Calculated properties

r2SCAN ΔSCF gives a Ga atom (neighbours O at 1.77, 1.77 and 1.80 Å; nearest metal In at 3.17 Å; 2.23 Å from the defect) at an O vacancy (charge +2; the missing O was bonded to 2 In, 1 Ga and 1 Zn; nearest metals Ga at 2.2 Å, In at 2.3 Å, In at 2.6 Å, Zn at 3.7 Å and Zn at 3.7 Å) in low-density amorphous InGaZnO4 (5.53 g/cm³) (remark: not checked against measurements; a learned potential made the glass; includes a lasting rearrangement of the glass; without the cell's charged background, about 0.2 eV higher per unit of positive charge) a Ga 2p core-level shift (CLS) from the mean Ga binding energy in the pristine film of 0.94 eV.

PBEsol + non-self-consistent spin-orbit coupling on rescaled r2SCAN geometries gives a substrate-free layer, 0.69 nm thick, parallel to the (110) plane of intermetallic PtAl in P213, cubic (12 atomic layers, both faces Al-terminated and cut 0.65 Å above the next Al/Pt layer) a DOS at EF of 0.530 states/(eV atom).

r2SCAN on HSE06 geometries predicts that the F_O-H_i associate in alpha-quartz SiO2 (charge -1, spin 1/2, about C1 symmetry) (remark: this charge is never the stable one) has a total spin-up minus spin-down population of the F atoms of 0.04 electrons, a total spin-up minus spin-down population of the H atoms of 0.23 electrons, a total spin-up minus spin-down population of the O atoms of 0.21 electrons and a total spin-up minus spin-down population of the Si atoms of 0.52 electrons.

HSE06-D3(BJ)//r2SCAN+rVV10 gives the reaction O-H* + AlMe2(OiPr) → O-AlMe(OiPr)* + CH4 (first ligand exchange) on hydroxylated β-Ga2O3(010), with 5.8 terminal OH and 5.8 bridging OH per nm² (1.37 nm² cell) (remark: r2SCAN+rVV10 missed its lab check on barriers) a forward reaction barrier from the adsorbed state of 0.70 eV, a TS energy vs. separated reactants of -1.46 eV and an Ea,rev (from adsorbed products) of 2.27 eV.

ωB97M-V//ωB97X-D3(BJ) gives the gas-phase dissociative electron attachment e⁻ + SeCl(SMe) → SeCl⁻ + SMe (remark: not checked against measurements) a thermochemical threshold at 0 K of -0.01 eV.

r²SCAN predicts that Mg substituting for Ga, with H added, near the a-Al2O3/a-InGaZnO4 interface (2.3 Å into the amorphous InGaZnO4 from interface 1) (remark: one site in one model; not checked against measurements) has a DFT reaction energy of passivation against H2 molecules, EF at mid-gap in amorphous InGaZnO4 (negative values exothermic) of -2.32 eV.

PBEsol ΔSCF on r2SCAN+rVV10 geometries predicts that a surface Hf atom (bonded to 6 O, and to Cl of the adsorbate; 1.9 Å below the adsorbate-free surface's top heavy atom; one of 2 alike) beside intact adsorbed MoOCl4 on hydroxylated m-HfO2(-111) slab with 2.3 singly coordinated and 2.3 bridge-bonded OH groups per nm² of surface (coverage 0.76 per nm²) (remark: its lab check passed, but had no case like this; partly dissociated, with a bond stretched by over 18%; its calibration, in a metal, may not carry over; a bond of the surface opens; less sure for a transition metal in a compound) has a Hf 4f7/2 core-electron binding energy (CEBE) from the adsorbate-free substrate's vacuum level on a scale anchored to one measured line of 20.89 eV.

r2SCAN+rVV10//rev-vdW-DF2 gives SiCl4* → SiCl3* + Cl* on C49 TiSi2(021) (Si-terminated, a < c < b setting) (remark: not checked against measurements) a reaction energy relative to isolated adsorbed species, without coadsorbate interactions of -1.30 eV.